DFT results

GGA-PBEsol run on Lu2N (space group R-3m), on the lattice of Sc2N finished: ab-plane ρ × λ = 9.660 10⁻¹⁶ Ω m², ρ0λ along c = 25.82 10⁻¹⁶ Ω m²
r²SCAN run on Pd3Pt (space group I4/mmm) finished: ab-plane ρ × λ = 4.545 10⁻¹⁶ Ω m², ρ0λ along c = 4.769 10⁻¹⁶ Ω m²
r²SCAN run on ZrRuAuZn (space group I-4m2, #119) finished: ab-plane ρ × λ = 35.93 10⁻¹⁶ Ω m², ρ0λ along c = 6.198 10⁻¹⁶ Ω m²
GGA-PBEsol run on LaCu2Zn3 (space group P6/mmm, #191) finished: ab-plane ρ × λ = 12.47 10⁻¹⁶ Ω m², ρ0λ along c = 11.31 10⁻¹⁶ Ω m², Hill-averaged Poisson ratio = 0.294, longitudinal sound velocity vl (polycrystalline) = 4.512 km/s, S-wave velocity of the polycrystalline material = 2.438 km/s, elastic-constant Debye temperature TD = 318.9 K
GGA-PBEsol run on BaAlAu2Zn (space group I-4m2, #119) finished: ab-plane ρ × λ = 10.87 10⁻¹⁶ Ω m², ρ0λ along c = 26.54 10⁻¹⁶ Ω m², Hill-averaged Poisson ratio = 0.390, longitudinal sound velocity vl (polycrystalline) = 3.118 km/s, S-wave velocity of the polycrystalline material = 1.327 km/s, elastic-constant Debye temperature TD = 158.7 K
GGA-PBEsol run on OsPt2 (space group P-3m1) finished: ab-plane ρ × λ = 4.563 10⁻¹⁶ Ω m², ρ0λ along c = 6.074 10⁻¹⁶ Ω m²
r²SCAN run on NbWAl (space group I4mm, #107) finished: ab-plane ρ × λ = 22.06 10⁻¹⁶ Ω m², ρ0λ along c = 15.03 10⁻¹⁶ Ω m²
r²SCAN run on PdAuAg (space group I4mm, #107) finished: ab-plane ρ × λ = 8.754 10⁻¹⁶ Ω m², ρ0λ along c = 12.47 10⁻¹⁶ Ω m²
GGA-PBEsol run on NbPdGe (space group I4/mmm) finished: ab-plane ρ × λ = 22.16 10⁻¹⁶ Ω m², ρ0λ along c = 26.46 10⁻¹⁶ Ω m², Hill-averaged Poisson ratio = 0.324, longitudinal sound velocity vl (polycrystalline) = 5.602 km/s, S-wave velocity of the polycrystalline material = 2.857 km/s, elastic-constant Debye temperature TD = 380.6 K
r²SCAN run on CaInGe (space group P3m1, #156), at the lattice parameters of BaInGe finished: ab-plane ρ × λ = 24.93 10⁻¹⁶ Ω m², ρ0λ along c = 18.15 10⁻¹⁶ Ω m²
r²SCAN run on ScIn3 (space group I4/mmm, #139) finished: ab-plane ρ × λ = 11.95 10⁻¹⁶ Ω m², ρ0λ along c = 9.520 10⁻¹⁶ Ω m²
GGA-PBEsol run on SrAg2Al2 (space group I4/mmm, #139) finished: ab-plane ρ × λ = 12.56 10⁻¹⁶ Ω m², ρ0λ along c = 10.91 10⁻¹⁶ Ω m², Hill-averaged Poisson ratio = 0.382, longitudinal sound velocity vl (polycrystalline) = 3.941 km/s, S-wave velocity of the polycrystalline material = 1.721 km/s, elastic-constant Debye temperature TD = 207.4 K